{"compound": "PtSbAs", "space_group": "P2_1/c", "system": "(001) surface, 6.3 Å thick layer", "method": "TM", "remark": "doubtful: it includes the strain energy of another functional's geometry", "surface formation energy [J m⁻²]": 0.93}
{"compound": "Co5Fe2Ti", "space_group": "I4/mmm", "system": "neutral point defect Fe_Ti, 32-atom supercell, elemental reference states", "method": "MACE-MPA-0 (machine-learned potential)", "ΔE_f [eV]": 0.91}
{"compound": "CoCrP", "space_group": "Pnma", "system": "point defect Se_P, on 1 of 8 sublattice sites", "method": "r2SCAN", "remark": "doubtful: it includes the strain energy of another functional's geometry", "substitution energy E_sub [eV]": 1.59}
{"compound": "AgSbS2", "space_group": "P-1", "method": "PBEsol", "calculated maximum bandgap in the neighbourhood of the Fermi energy [eV]": 1.079, "calculated energy of the lowest unoccupied state relative to the highest occupied state [eV]": 1.079, "observed": "AgSbS2 (phase not stated): band gap 1.73 eV"}